Calculated properties

compound & symmetry & system & method & remark & result \\
\hline
boron monoarsenide (BAs) & - & atomically thin sheet & PBEsol & - & VBM depth below vacuum 4.97 eV \\
Ir$_4$GeSi$_3$ & R3 & - & PBE & doubtful: it includes the strain energy of another functional's geometry & formation energy -0.43 eV per atom \\